Simulation summary

crystal, space group, system, theory, result, observed
rhombohedral ordered Sn0.375Si0.125Ge0.5, "R3, No. 146", +2% biaxial strain in the (0001) plane, revTPSS, DOS within ~0.2 eV of EF 0.338 states/eV per atom, -
ε-HfH2, -, -, GGA-PBEsol, DOS within ~0.2 eV of EF 0.165 states/eV per atom; mean Fermi speed 5.156 10⁵ m/s, -
tetragonal TiNi6Al, "P4/mmm, No. 123", -, GGA-PBE, DOS within ~0.2 eV of EF 0.652 states/eV per atom, -
TiN, -, at 6 GPa, revPBE, DOS within ~0.2 eV of EF 0.422 states/eV per atom; mean Fermi speed 7.059 10⁵ m/s; intraband plasma frequency ωp (isotropic average) 7.708 eV; direction-averaged ρλ 6.024 10⁻¹⁶ Ω m², TiN (Fm-3m) at ambient pressure: plasma energy = 7 eV